Simulation summary

- Hf6Pd16Al7 (Fm-3m, #225): r2SCAN meta-GGA formation enthalpy -0.86 eV per atom
- NbV2Re6N6 (P63/mmc, #194): r2SCAN meta-GGA formation enthalpy -0.58 eV per atom
- Co3Ni2Pt4 (C2/m, #12): r2SCAN meta-GGA formation enthalpy -0.08 eV per atom
- YScZrPbB3N (P-6m2): r2SCAN meta-GGA formation enthalpy -1.04 eV per atom
- niobium(IV) selenide (P63/mmc, #194): vdW-DF-cx formation enthalpy -0.88 eV per atom
- LiWIn26P26 (F-43m): r2SCAN+rVV10 formation enthalpy -0.19 eV per atom
- SrNb2O4 (Pmm2): r2SCAN meta-GGA formation enthalpy -2.89 eV per atom
- Cr9Te16 (P-3m1, #164): r2SCAN+rVV10 formation enthalpy -0.41 eV per atom